## RbHf3TiN5 in P2_1/m
r²SCAN, from the elastic constants results
longitudinal sound speed of a polycrystal: 5.74 km/s
shear sound speed of a polycrystal: 3.31 km/s
Debye temperature from the elastic constants: 461 K

## SnF3 in R-3
DD-RSH-CAM with spin-orbit coupling results
computed band gap: 6.7 eV

## Zr4PtC3 in P63/mmc
r2SCAN results
bulk modulus: 203 GPa

## barytocalcite barium calcium carbonate
r2SCAN results
magnetic moment: 0.0 μB per atom

## Sc2GeS in P4/nmm
r2SCAN results
computed band gap: 0.0 eV

## RbLaSe2 in R-3m
the study of doping limits (r²SCAN+rVV10, against HSE06's band edges) results
p-type doping limit above the valence-band top: 0.40 eV
n-type doping limit below the conduction-band bottom: -0.36 eV

## Re3TcGa2Al2Si4 in P4mm, (0 0 1) surface
r2SCAN results
remark: may be polar
surface energy: 2.0 J/m²

## Mg8PtMo15O56 in P1
HSE06 results
volume: 16 Å³ per atom

## (As4S5)(S8)3 in P1, P substituting for S
the study of a defect (r²SCAN+rVV10, against HSE06's band edges) results
defect's formation energy in mid-gap, under the growth that favours it: 1.68 eV

## LaZn3AlTi3O12 in R-3
r2SCAN results
density: 5.63 g/cm³
energy above competing phases: 66 meV/atom
cohesive energy: 5.85 eV/atom

## SbP9 in P21/m
HSE06 results
computed least direct gap: 1.82 eV
computed band gap with spin-orbit coupling: 1.63 eV

## Hf2Zr5InC6Bi in P3m1
r2SCAN results
energy above competing phases: 46 meV/atom
states at Fermi level: 0.28 per eV per atom

## Ca3Sc9O16 in Pm
r2SCAN results
formation energy: -3.6 eV per atom

## Ba3SiTe3Se2 in Pccn
SCAN results
volume: 35 Å³ per atom

## ZnGaON in Pmn2_1
r2SCAN results
density: 5.67 g/cm³
energy above competing phases: 43 meV/atom
cohesive energy: 4.10 eV/atom

## Ti4C2O in C2/m
r2SCAN results
volume: 11 Å³ per atom

## Rb4K4Hg3CdTe4 in P4mm
r²SCAN+rVV10 results
formation energy: -0.9 eV per atom

## CaGdTl2 in Fm-3m
r2SCAN results
magnetic moment: 0.0 μB per atom

## ScVOs2 in Fm-3m
r2SCAN results
magnetic moment: 0.0 μB per atom

## Rb6K2Na3InAl4F24 in Cm
derived from HSE06, and from the study of self-trapping (r²SCAN, with the carrier's self-interaction removed), with any spin-orbit correction results
computed band gap, with any spin-orbit shift, less the depth of the self-trapped hole's level: 2.03 eV

## Cu2Mg5Zn10Te16 in I-42m
r2SCAN results
density: 5.08 g/cm³
energy above competing phases: 55 meV/atom
cohesive energy: 2.66 eV/atom

## CdZnSb2 in P212121
the study of doping limits (r²SCAN+rVV10, against HSE06's band edges) results
p-type doping limit above the valence-band top: -0.58 eV
n-type doping limit below the conduction-band bottom: 0.15 eV

## CdGeSe2 in Pnma
r2SCAN results
density: 5.29 g/cm³
cohesive energy: 2.92 eV/atom

## HgCd2Te2Se in Cmc21, (100) surface
r²SCAN+rVV10 results
surface energy: 0.3 J/m²